With r2SCAN, we obtain for PbPdSn [No. 64] (spin polarisation off) a calculated band gap of 0.00 eV.
With PBEsol, we obtain for Ti3Fe2Co2Sn [R-3m] a net magnetic moment of 0.24 μB/atom.
With r2SCAN+rVV10, we obtain for BrF [No. 9] a volume of 21.9 Å³/atom.
Calculations on AcF6Y [No. 11] with r2SCAN+rVV10 yield a density of 6.55 g/cm³ and a cohesive energy of 6.24 eV/atom.